DFT results

Within HSE06, O incorporated on the S sublattice (6-fold site) in barium hafnium sulfide (No. 65) (1/18 substitution) is found to have a calculated widest DOS gap near the Fermi level E_F of 2.095 eV and a calculated energy separation between the highest filled and lowest empty states of 2.095 eV.
Within r2SCAN+D3(BJ), HfSn3S5Se3 (No. 6) is found to have an E_f of -0.81 eV atom⁻¹.
Bi incorporated on the Sn sublattice in CaNi4Sn2 (No. 140) (1/8 substitution) was studied in rev-vdW-DF2, where its density of states within about 0.4 eV of the Fermi energy equals 0.667 states/eV per atom.
Within r2SCAN, Hf3Co2Ge3 (Cmcm) is found to have a ρ_calc of 11.45 g cm⁻³, an avg. NN distance r_NN of 2.495 angstrom, an a-axis lattice constant of 3.928 angstrom, a b of 9.713 angstrom, a length of lattice vector c of 13.25 angstrom and an average distance d_avg from Ge to the 9 nearest atoms of 2.686 angstrom.
Ga incorporated on the Sn sublattice (site 1 of 3) in PdSn5 (No. 69) (1/20 substitution) was studied in r2SCAN, where its density of states within about 0.4 eV of the Fermi energy equals 0.420 states/eV per atom.
Hg5SeTe4 (No. 82) was studied in PET-OMAD-S (machine-learned potential), where its lowest zone-center optical phonon frequency (negative if imaginary) equals 17.85 cm-1.
Within r2SCAN, Fe3PtNi4 (No. 47) is found to have an a-axis lattice constant of 2.589 angstrom, a b of 5.093 angstrom and a length of lattice vector c of 7.146 angstrom.
Within r2SCAN, a (010)-oriented Ba2CN2Br2 surface (No. 12) (9.2 Å thick film) is found to have a calculated energy band gap of 3.52 eV.